Computed values

At the r²SCAN+rVV10 level, the reaction Mg(C5H5)2(g) + H* → MgC5H5* + C5H6(g) (exchange with a surface group; the molecule's C atom bonds to the surface group's H atom, and the rest of the molecule stays on the surface) at a surface P atom on H-covered GaP(001)-2×2 (one H on each dimer, 1.18 nm² cell) shows a TS bond length r(Mg–C), longest of 5 bonds broken in the reaction of 3.27 Å and a lower bound on the imaginary mode frequency at the first-order saddle point of 661 cm⁻¹.